DFT results

formula & space group & method & remark & top zone-centre optical mode [1/cm] \\
\hline
NiAuCd$_{2}$ & No. 160 & r²SCAN & without LO-TO splitting & 225 \\
Li$_{2}$MgHgAs$_{2}$ & No. 115 & PBEsol & without LO-TO splitting & 363 \\